Calculations on MnO (R-3m, rhombohedral) (-2.4% isotropic strain within the (0001) plane) with MACE-MPA-0 (machine-learned potential) yield a highest zone-centre vibration of the computed cell of 464.0 cm⁻¹.
With optPBE-vdW, we obtain for In2Al4N3Sb3 (Cm, monoclinic) (same cell size and shape as In2Al4N3As3) a density of states within about 0.4 eV of the Fermi level of 0.214 states/eV per atom.
Calculations on Ni2AgSn (Ama2) (at 4 GPa) with r2SCAN yield a lattice constant a of 4.376 Å, a lattice constant b of 9.631 Å, a lattice constant c of 5.373 Å, a density of 10.09 g/cm³, a mean distance to the nearest neighbour of 2.581 Å and a shortest distance from Sn to its first shell of neighbours of 2.576 Å.
With PBEsol+DMFT, we obtain for CsVAs2O7 (C2) (+3% biaxial strain in the (010) plane) a largest lasting moment of a d shell in the paramagnet of 1.965 μB and a largest instantaneous moment of a d shell of 2.152 μB.
Calculations on CsUF6 (R-3, rhombohedral) with r2SCAN (remark: doubtful) yield a shear modulus (Hill average) of 6.78 GPa, a Young's modulus (Hill average) of 17.52 GPa, an elastic constant C11 of 33.61 GPa, an elastic constant C12 of 9.79 GPa, an elastic constant C13 of 2.72 GPa and an elastic constant C33 of 30.30 GPa.
With PBEsol, we obtain for RbCrTeO6 (P312, trigonal) (at a pressure of 5 GPa) a volume of 14 Å³ per atom.
With r2SCAN-L, we obtain for V2Se3 (R-3c, rhombohedral) (remark: not the ground state; doubtful: it includes the strain energy of another functional's geometry) a formation energy of -0.7 eV per atom.
With HSE06, we obtain for W3VSe3Te5 (P3m1, trigonal) a largest spin moment on one atom of 1.368 μB.
With RPA@r2SCAN, we obtain for B4NP2As (P3m1, trigonal) a formation energy of -0.2 eV per atom.
Calculations on CSe2 (P42/mnm, tetragonal) (initial structure: P41212) with RPA@r2SCAN yield a formation energy of 0.7 eV per atom.
With r2SCAN, we obtain for TiIrCoAl (F-43m) a bulk modulus of 208 GPa.
Calculations on MnPd4 (P-1, triclinic) with r2SCAN yield a formation energy of -0.3 eV per atom.
Calculations on W3MoSe4Te4 (Cm) (+1% uniaxial strain along [100]) with MACE-MPA-0+D3(BJ) (machine-learned potential) yield a volume of 23 Å³ per atom.
With LDA, we obtain for URh2Ge2 (I4/mmm) (+0.8% uniaxial strain along [100]) a density of states within about 0.4 eV of the Fermi level of 1.645 states/eV per atom, a largest spin moment on one atom of 1.784 μB, an energy relative to the unstrained cell of 0.553 meV/atom and a uniaxial stress, positive in tension of 1.098 GPa.
With r2SCAN, we obtain for InGaZnO4 (R3m) (+3% biaxial strain in the (11-20) plane, other dimensions held) a mean distance to the nearest neighbour of 2.028 Å, a shortest distance from In to its first shell of neighbours of 2.221 Å and a longest distance from In to its first shell of neighbours of 2.253 Å.
Calculations on Cd3SbBr3 (Pm-3m, cubic) with sX-LDA yield a calculated band gap of 0.0 eV.